DFT results

r2SCAN+rVV10 predicts that Pd2SnTe3Se3 in R3, #146 has a net magnetization of 0.00 μB/atom.
r²SCAN gives SrAuGe3 in I4mm, #107 a net magnetization of 0.00 μB/atom.
r²SCAN gives YbYIr4 in F-43m, #216 a net magnetization of 0.00 μB/atom.
PBEsol predicts that YMnH8 in Fm-3m, #225 has a net magnetization of 0.02 μB/atom.
r²SCAN gives YbNiN in P42/mmc, #131 (remark: the magnetic order is undecided) a net magnetization of 0.00 μB/atom.
r²SCAN gives LiZn2Al in P-3m1, #164 a net magnetization of 0.00 μB/atom.
r²SCAN gives BaMo2N4 in Pmn21, #31 a net magnetization of 0.00 μB/atom.
r²SCAN gives K2MgF4 in I4/mmm, #139 a net magnetization of 0.00 μB/atom.
r2SCAN+rVV10 gives Sn2P2S6 in Pc, #7 a net magnetization of 0.00 μB/atom.
r2SCAN+rVV10 gives Na2LuInO4 in C2/m a net magnetization of 0.00 μB/atom.
r²SCAN predicts that Tc2RuSi2 in I4mm, #107 has a net magnetization of 0.00 μB/atom.
PBEsol predicts that CaPdZn4 in P-6m2, #187 has a net magnetization of 0.00 μB/atom.
r²SCAN predicts that Hg2SnSe4 in I-42m, #121 has a net magnetization of 0.00 μB/atom.
rev-vdW-DF2 gives KMgRhF6 in F-43m, #216 a net magnetization of 0.00 μB/atom.
r²SCAN gives TiTcCo in Ima2, #46 (remark: the magnetic order is undecided) a net magnetization of 0.00 μB/atom.
r²SCAN gives TiNiSi-type LaPtSn in Pnma, #62 a net magnetization of 0.00 μB/atom.
r2SCAN+rVV10 gives CsGeBr2Cl in Cmcm, #63 a net magnetization of 0.00 μB/atom.
PBEsol predicts that ScS in P63/mmc, #194 has a net magnetization of 0.00 μB/atom.
r²SCAN gives Zr7Ga in C2/c, #15 a net magnetization of 0.00 μB/atom.
PBEsol predicts that Lu3AlS6 in R3, #146 has a net magnetization of 0.00 μB/atom.
r²SCAN gives KSrHg2 in P4/mmm, #123 a net magnetization of 0.00 μB/atom.
r²SCAN predicts that K3Ag2Au2Se2 in P-3m1, #164 has a net magnetization of 0.00 μB/atom.
r²SCAN predicts that Sm2Hf2O7 in Fd-3m, #227 (remark: 4f moments left out) has a net magnetization of 0.00 μB/atom.
r2SCAN+rVV10 gives Cs2AgI5 in Pmm2, #25 a net magnetization of 0.00 μB/atom.